First-principles data

Q: What does r²SCAN give for Ta2S3 [P6322]?
A: The energy of formation is -1.2 eV per atom.

Q: What does r2SCAN+U give for a (112)-oriented surface of barium cobalt vanadate (BaCo2V2O8) [I41/acd] (half a layer of O termination above O, half a layer of Ba2O2, V, Co, half a layer of O and O)?
A: The surface energy is 0.8 J/m².

Task: estimate the HSE result for a vacancy of Mg next to a vacancy of Mg in MgO [Fm-3m] (remark: v_Mg–v_Mg(0) can rearrange into a lower defect; the host may rearrange around v_Mg–v_Mg(0)).
Answer: transition level above valence band (0/-2) 1.07 eV and transition level below conduction band (0/-2) 5.47 eV

Task: estimate the r2SCAN with HSE06 band edges result for a K_Cs center in CsOH·2H2O [Pca21] (position 4a, x/a = 0.15, y/b = 0.4, z/c = 0.39).
Answer: transition level above valence band (+1/0) 1.82 eV and transition level below conduction band (+1/0) 4.61 eV

Q: What does HSE give for Ba3Ga10GeO20(110) surface [C2/m] (O termination above BaGa2O2, from the bulk band edges)?
A: The ionization potential is 7.0 eV.

Q: What does HSE give for the (001) surface of LiGeTaO5 [C2/c] (ending in half a plane of LiGeO over O, from the bulk band edges)?
A: The electron affinity is 3.1 eV.

Q: What does r2SCAN+rVV10 give for a v_Ta^{0} center in BaTaSe3 [P63/mmc] (Ta-rich limit)?
A: The unrelaxed formation energy is 2.69 eV and the change of net moment is 0.0 μB.

In experiments on MoSe2 (P63/mmc), the smallest direct gap is 1.42 eV (bulk).
Q: What does r2SCAN+rVV10 give for 2H-MoSe2 [P63/mmc]?
A: The theoretical least direct gap is 1.49 eV.